Calculated properties

At the MACE-MPA-0 (machine-learned potential) level, YMnRuGe2 in I-4m2 shows a heat of formation of -0.61 eV per atom.